Computed values

r²SCAN gives an H atom (neighbours In at 1.72 Å (which has 4 O); nearest O at 2.83 and 2.93 Å) at interstitial H (charge -1; as H on metal; nearest metals In at 1.7 Å, Zn at 3.0 Å, Ga at 3.2 Å, Zn at 3.4 Å and Zn at 3.5 Å) in InGaZnO₄ quenched into the amorphous state at 270 K ps⁻¹ (remark: such values missed their lab check, which had only other elements; a learned potential made the glass; usually not the lowest form at this charge) a quadrupole coupling C_Q of ²H of 0.061 MHz and a field-gradient asymmetry η of 0.02.